| Crystal | System | Theory | Remark | Segregation energy of Y dopants from mid-film sites (negative if energetically favourable) [eV per Y] |
|---|---|---|---|---|
| freestanding (101)-oriented tetragonal ZrO2 (P42/nmc) thin film with a thickness of 6 cation layers | (hkl) on the 3.6 × 3.6 × 5.2 Å cell, no adsorbates, 1 Y replacing Zr plus 1 H interstitial per 45 Å² in-plane cell, dopants in the outermost cation plane | r2SCAN+rVV10 | this method missed its lab check; the doped film is only metastable with the dopants in the middle | -1.998 |